DFT results

PBEsol ΔSCF on r²SCAN+rVV10 geometries predicts that a surface Si atom (bonded to 3 O, and to C of the adsorbate; 1.2 Å below the adsorbate-free surface's top heavy atom) beside reacted C2H4 (inserted into a surface Si-O bond) on amorphous SiO2 with a surface OH density of 4.1 nm⁻² (surface coverage 0.69 nm⁻²) (remark: its lab check passed, but had no case like this; one small patch, and a learned potential made the glass; the surface is metastable, as it has a lower form; other products may be lower) has a Si 2p3/2 BE (vs. E_vac of the adsorbate-free surface, one-point calibration to experiment) of 108.13 eV and a silicon 2p3/2 core-electron binding energy shift (ΔCEBE) from the same level in the substrate of -0.46 eV. PBEsol ΔSCF on r²SCAN+rVV10 geometries gives a surface Si atom (bonded to 3 Si, and to C of the adsorbate; 0.3 Å below the adsorbate-free surface's top heavy atom) beside reacted AlHMe2 (split into CH4Al (on Si) and CH3 (on Si)) on bare Si(100) slab with p(2×2) dimer buckling (surface coverage 0.85 nm⁻²) (remark: its lab check passed, but had no case like this; other products may be lower) a Si 2p3/2 BE (vs. E_vac of the adsorbate-free surface, one-point calibration to experiment) of 104.25 eV and a silicon 2p3/2 core-electron binding energy shift (ΔCEBE) from the same level in the substrate of -0.09 eV.